Computed values

[MS2] Ba2VN3 in #64, Ge_N defect (site 2 of 3), substitution level 1/12 (remark: doubtful: it includes the strain energy of another functional's geometry): substitution energy = 3.18 eV
[r²SCAN+D3(BJ)-ATM+SOC] TlPO4 in Cmcm, Cd substituting for Tl, 1 in 6 (remark: doubtful: it includes the strain energy of another functional's geometry): substitution energy = 0.06 eV
[LDA] D019 MoIr3, Zn_Ir defect, substitution level 1/18 (remark: doubtful: it includes the strain energy of another functional's geometry): substitution energy = 0.82 eV
[LDA] NbAu2 in #139, W_Nb defect, substitution level 1/9 (remark: doubtful: it includes the strain energy of another functional's geometry): substitution energy = 1.12 eV
[r²SCAN+SOC] CaPtPdIn in #216, Hf_Ca defect, substitution level 1/8: substitution energy = -1.05 eV
[PBEsol] Ti4CoSn in P4/mcc, Cd substituting for Sn, 1 in 4: substitution energy = 0.92 eV
[SevenNet-l3i5 (machine-learned potential)] TaPt9Ga2 in #123, Si_Ga defect, substitution level 1/8: substitution energy = 0.30 eV
[HSE06] Pd6CuSn2 in P42/mnm, Ni substituting for Pd (13-fold site), 1 in 24 (remark: doubtful: it includes the strain energy of another functional's geometry): substitution energy = 0.96 eV
[PBEsol] Nb4GeC2Sb in #187, Ga_Ge defect, substitution level 1/4: substitution energy = 0.15 eV
[HSE06] Bi2Ge3O9 in #176, Ni_Ge defect, substitution level 1/6: substitution energy = 4.81 eV
[rev-vdW-DF2] Y3Ir2AgIn3 in P31m, Pd substituting for Ir, 1 in 6 (remark: doubtful: it includes the strain energy of another functional's geometry): substitution energy = -0.52 eV
[PBEsol] ScPd5Al4 in #123, Lu_Sc defect, substitution level 1/4: substitution energy = 0.17 eV
[HSE06] HfZrTiPdNi3As4 in #1, P_As defect (5-fold site), substitution level 1/12 (remark: doubtful: it includes the strain energy of another functional's geometry): substitution energy = -0.40 eV
[BLYP] Sr2TiAlO6 in #225, La_Sr defect, substitution level 1/8 (remark: doubtful: it includes the strain energy of another functional's geometry): substitution energy = -2.93 eV
[r2SCAN] Rb3OI in #221, Se_I defect, substitution level 1/8: substitution energy = 0.79 eV
[SevenNet-l3i5 (machine-learned potential)] La5Ni2Al in #69, Cu_Ni defect, substitution level 1/8: substitution energy = 0.24 eV
[rVV10] GaSe in #187, Hf_Ga defect (site 1 of 2), substitution level 1/16 (remark: doubtful): substitution energy = 0.67 eV
[rVV10] montroydite (HgO) in Pnma, Cd substituting for Hg, 1 in 16: substitution energy = -1.23 eV
[PBEsol] Hf6RuGa2 in #189, Ge_Ga defect, substitution level 1/6: substitution energy = -0.66 eV
[OFR2] Nb3In in #223, Hg_In defect, substitution level 1/8: substitution energy = 0.49 eV
[LAK] NbPt2 in #71, Cd_Pt defect, substitution level 1/18 (remark: doubtful: it includes the strain energy of another functional's geometry): substitution energy = 1.31 eV
[PBEsol] wolframite-type NiMoO4 in #13, Bi_Mo defect, substitution level 1/8 (remark: not the ground state): substitution energy = 5.25 eV
[r2SCAN] tistarite (Ti2O3), Cd_Ti defect, substitution level 1/16: substitution energy = 4.08 eV
[LDA] AgCuGa4 in #123, Pb_Ag defect, substitution level 1/4 (remark: doubtful: it includes the strain energy of another functional's geometry): substitution energy = 0.85 eV
[r²SCAN+D3(BJ)] Al7P3As4 in #160, Ge_Al defect (site 2 of 7), substitution level 1/21: substitution energy = 2.23 eV
[LDA] Hf2ZrTaS8 in #10, Bi_Hf defect (site 1 of 2), substitution level 1/4 (remark: doubtful: it includes the strain energy of another functional's geometry): substitution energy = 5.13 eV
[r2SCAN] TaSi4C5 in #156, Bi_Ta defect, substitution level 1/4: substitution energy = 4.53 eV
[HSE06] CoNi3Cu2Al6 in #38, Ga_Al defect (next to 6 Al, 2 Cu and 6 Ni), substitution level 1/12: substitution energy = 0.49 eV
[r²SCAN+rVV10] RbCrCl3 in #15, Fe_Cr defect (site 2 of 2), substitution level 1/8 (remark: not the ground state; doubtful: it includes the strain energy of another functional's geometry): substitution energy = 0.78 eV
[HSE06] ScMnNi4 in #216, Li_Ni defect, substitution level 1/16: substitution energy = 0.78 eV
[PET-OMat-S (machine-learned potential)] Cu3Al in #59, Ge_Cu defect (site 1 of 2), substitution level 1/24: substitution energy = 0.42 eV
[optB88-vdW] La2Pd3ZnGe4 in #21, Sn_Ge defect (site 2 of 3), substitution level 1/12 (remark: doubtful: it includes the strain energy of another functional's geometry): substitution energy = 0.42 eV